Computed values

With GGA-PBEsol, we obtain for PtNi3SiGe3 in Pm a N(E) within ~0.2 eV of EF of 0.314 states/eV per atom.
Calculations on Mo3NbW2 in No. 12 (ε_biax = +1.6% in the (001) plane) with DFT-LDA yield a N(E) within ~0.2 eV of EF of 0.496 states/eV per atom and a mean in-plane normal stress in the tension-positive convention of 7.715 GPa.
Calculations on AgAl in No. 187 (ε_biax = +1.6% in the (0001) plane) with DFT-LDA yield a N(E) within ~0.2 eV of EF of 0.253 states/eV per atom, an average vF of 9.530 10⁵ m/s, an E_strain of 3.266 meV/atom and a mean in-plane normal stress in the tension-positive convention of 2.112 GPa.
Calculations on Ge2Si2TiZr in No. 5 (ε_biax = +2% in the (001) plane) with r2SCAN meta-GGA yield a N(E) within ~0.2 eV of EF of 0.330 states/eV per atom, an E_strain of 9.746 meV/atom and a mean in-plane normal stress in the tension-positive convention of 4.702 GPa.
Calculations on InCuOTe in Pmm2 (at 1 GPa) with GGA-PBEsol yield a N(E) within ~0.2 eV of EF of 0.305 states/eV per atom and an average vF of 4.158 10⁵ m/s.
Calculations on O3PbSeTa in No. 38 with GGA-PBEsol yield a N(E) within ~0.2 eV of EF of 0.516 states/eV per atom.
With DFT-LDA, we obtain for NiO in No. 225 (ε_biax = -1.5% in the (001) plane) (remark: not the ground state) a N(E) within ~0.2 eV of EF of 0.944 states/eV per atom, an average vF of 4.119 10⁵ m/s and a maximum spin magnetic moment on a single atom of 0.000 μ_B. In experiments on unstrained NiO (Fm-3m), the ordered moment is 1.77 μB (for Ni).
Calculations on MoW3 in No. 221 with r2SCAN meta-GGA yield a N(E) within ~0.2 eV of EF of 1.171 states/eV per atom and an average vF of 3.964 10⁵ m/s.
Calculations on AgIr2Ni in No. 99 with GGA-PBEsol yield a N(E) within ~0.2 eV of EF of 1.029 states/eV per atom and an average vF of 3.079 10⁵ m/s.
With WC, we obtain for GeIr2Pt2Si in No. 156 a N(E) within ~0.2 eV of EF of 0.507 states/eV per atom.
With optB88-vdW, we obtain for AlNb3 in No. 166 a N(E) within ~0.2 eV of EF of 0.800 states/eV per atom and an average vF of 4.621 10⁵ m/s.
Calculations on CoGe2Ni in No. 26 with r2SCAN meta-GGA yield a N(E) within ~0.2 eV of EF of 0.274 states/eV per atom.